Calculated properties

Formula; Symmetry; Theory; Remark; Energy of mixing from Ag2ClI and Ag2BrI in the P4mm structure [meV/atom]
Ag4BrClI2; I4mm; PBE+D3; doubtful: it includes the strain energy of another functional's geometry; 7.569